r²SCAN+D3(BJ) predicts that a neutral vacancy on the Se sublattice (site 3 of 7) in TaW3SSe7 in Cm (24-atom simulation cell) has an average outward breathing displacement of the defect's nearest neighbours of -0.129 Å and a largest host-atom relaxation distance of 0.162 Å.